Computed values

GaN, Mn$_{\mathrm{Ga}}$-Zn$_{\mathrm{Ga}}$ pair, charge -1, spin 2, about Cs symmetry, nucleus: Ga with 4 N at 1.95 Å, 3.2 Å from the atom with the most spin, mean of 2 alike by HSE06 → nuclear quadrupole coupling constant (NQCC) of gallium-69 -1.93 MHz, nuclear quadrupole coupling asymmetry η 0.86, atomic spin population (Voronoi partitioning) 0.003 electrons, integrated s spin density inside the atomic PAW sphere 0.002 electrons, site-projected net spin of p character (PAW sphere) 0.002 electrons